{"compound": "Cs₅CoSeO₂", "space_group": "P4/mmm", "method": "DD-r²SCANH", "magnetic moment per atom [μ_B/atom]": 0.22}
{"compound": "Y₂Ni₃MnGe₄", "space_group": "P-4m2", "method": "LDA", "magnetic moment per atom [μ_B/atom]": 0.19}